With HSE06 on r2SCAN geometries, we obtain for an O atom (bonded to 1 In and 3 Ga; 2.75 Å from the defect) at an O vacancy holding one H (charge -1; as H on metal; the missing O was bonded to 1 In, 1 Ga and 1 Zn; nearest metals In at 1.9 Å, Ga at 2.1 Å, Zn at 2.1 Å, Ga at 2.8 Å and Ga at 3.2 Å) in InGaZnO4 in the amorphous phase (remark: such values missed their lab check; a learned potential made the glass; it may ionize in a larger cell; metals trap two of the electrons, and in HSE06 such forms are almost never as stable as charge +1) a quadrupole coupling C_Q of ¹⁷O of 2.63 MHz.